Simulation summary

the reaction OH* → H* + O* on Ru(0001) precovered with 7.9 O per nm² (1.02 nm² cell) was studied in rev-vdW-DF2 (remark: not checked against measurements), where its reaction energy with each species adsorbed separately equals 0.10 eV.
N_As in zinc-blende aluminum arsenide (zero net charge) was studied in r²SCAN + T-matrix and Boltzmann transport (remark: this method missed its lab check), where its phonon thermal conductivity at room temperature and a defect density of 1 × 10¹⁷ cm⁻³ equals 100 W/(m·K), its lattice thermal conductivity κ_L (300 K, 1e18 defects/cm³) equals 98.4 W/(m·K), its k_L (300 K, defect conc. 1e19 cm⁻³) equals 84.7 W/(m·K), its lattice thermal conductivity at room temperature for a defect concentration of 1 × 10²⁰ cm⁻³ equals 47.7 W/(m·K) and its κ_L at room temperature with 1 × 10²¹ defects/cm³ equals 18.6 W/(m·K).